With DFT-PBEsol, we obtain for the HfZr2N3 (001) surface in I4/mmm (6.8 Å film) a work function of 2.14 eV.

Calculations on the SnMgO2 (100) surface in P4/nmm (7.8 Å film) with PBE+D3 yield a work function of 4.46 eV.

With DFT (LDA), we obtain for the (001) surface of K in Im-3m (7.8 Å film) a work function of 1.17 eV. In the lab, K (Im-3m) shows a work function of 2.3 eV (approximate).

With PW91, we obtain for the RuAuGe2 (100) surface in Pmn21 (3.7 Å film) a work function of 4.46 eV.

With r2SCAN+D3(BJ), we obtain for the SrAg2Si2 (100) surface in I4/mmm (4.4 Å film) a work function of 3.63 eV.

With DFT-PBE, we obtain for the LiZrSiP (100) surface in P4/nmm (7.1 Å film) a work function of 4.01 eV.

Calculations on a (11-20)-cut slab of TaB2 (about 9 Å thick) with PW91 yield a work function of 4.77 eV.

Calculations on the AgCu2AuSn2 (100) surface in I4mm (8.4 Å film) with PBE+D3 yield a work function of 4.39 eV.